Simulation summary

1. K2Al2ZrO6 (space group R-3m): PBEsol (remark: doubtful) harmonic average of the effective mass of holes over crystal directions 1.753 m_e
2. K4Zn3CdO6 (space group P1): PBEsol harmonic average of the effective mass of holes over crystal directions 0.674 m_e, energy relative to the composition-weighted average of K2Cd2O3 and K2Zn2O3 in their P21/c forms 2.724 meV/atom
3. Ga2Al3B3N8 (space group Pm): PBEsol harmonic average of the effective mass of holes over crystal directions 0.772 m_e
4. GeSi2N4 (space group P21/m): PBEsol harmonic average of the effective mass of holes over crystal directions 1.110 m_e
5. SnO2 (tin dioxide) (space group P63mc), 2D sheet, 3 layers thick: rev-vdW-DF2 (remark: doubtful) harmonic average of the effective mass of holes over crystal directions 6.617 m_e
6. HfPtS2Se2 (space group Pm), 2D sheet, 2 layers thick: optB88-vdW (remark: doubtful: the gap is so narrow that the bands may be inverted) harmonic average of the effective mass of holes over crystal directions 0.338 m_e
7. PbZnS2 (space group R3m): PBEsol harmonic average of the effective mass of holes over crystal directions 0.690 m_e
8. Sb4S3Se3 (space group P21/m): r2SCAN harmonic average of the effective mass of holes over crystal directions 0.829 m_e
9. As2Se3 (arsenic triselenide) (space group C2/m), 2D sheet, 2 layers thick: PBE+D3(BJ) harmonic average of the effective mass of holes over crystal directions 0.269 m_e
10. cubic indium phosphide (space group F-43m): WC harmonic average of the effective mass of holes over crystal directions 0.105 m_e; vs expt.: hole mass 0.64 m_e
11. LuAlO3 (LuAP) (space group R3c): PBEsol harmonic average of the effective mass of holes over crystal directions 0.866 m_e
12. CaMgRh4O8 (space group F-43m): PBEsol harmonic average of the effective mass of holes over crystal directions 3.079 m_e
13. W2MoS5Se (space group Cm), 2D sheet, 2 layers thick: PBE+D3(BJ) harmonic average of the effective mass of holes over crystal directions 0.945 m_e
14. Sb2Se3 (antimony selenide) (space group Pnma), 2D sheet, 2 layers thick: PBE+D3 harmonic average of the effective mass of holes over crystal directions 0.717 m_e
15. B6N3AsP2 (space group P31m): PBE harmonic average of the effective mass of holes over crystal directions 0.366 m_e, energy relative to the composition-weighted average of B2NP and B2NAs in their P3m1 forms -0.171 meV/atom
16. MnCrAl2O4Cl4 (space group Fmm2): rVV10 (remark: doubtful: the gap is so narrow that the bands may be inverted) harmonic average of the effective mass of holes over crystal directions 1.829 m_e
17. SnGe3O8 (space group C2/m): r2SCAN harmonic average of the effective mass of holes over crystal directions 1.351 m_e
18. Pb4Hf2TiSnO12 (space group I4mm): PBE harmonic average of the effective mass of holes over crystal directions 0.599 m_e
19. In4Te2SeS (space group Cm): r2SCAN+D3(BJ) harmonic average of the effective mass of holes over crystal directions 0.207 m_e
20. ScF3 (scandium fluoride) (space group Pm-3m): WC (remark: doubtful) harmonic average of the effective mass of holes over crystal directions 3.429 m_e
21. HfTiS4 (space group P2/m), sheet, 2 layers: r2SCAN+D3(BJ) harmonic average of the effective mass of holes over crystal directions 0.225 m_e
22. GaAlS3 (space group C2/m): RPBE (remark: doubtful) harmonic average of the effective mass of holes over crystal directions 0.484 m_e
23. Mo2Se3Te (space group Cm): GLLB-SC harmonic average of the effective mass of holes over crystal directions 1.065 m_e
24. InAlS3 (space group Cm), 2D sheet, thickness 1 layer: PBE+D3(BJ) harmonic average of the effective mass of holes over crystal directions 0.511 m_e